First-principles data

- tetragonal SmMg3Bi (space group #129): r²SCAN formation energy from the elements -0.38 eV atom⁻¹
- hexagonal CaIn2P2 (space group #194): r2SCAN+rVV10 formation energy from the elements -0.77 eV atom⁻¹
- tetragonal Hg2AsI (space group #122): HSE06+D3 formation energy from the elements -0.10 eV atom⁻¹
- monoclinic sodium orthotantalate (space group #13): r2SCAN+rVV10 formation energy from the elements -2.55 eV atom⁻¹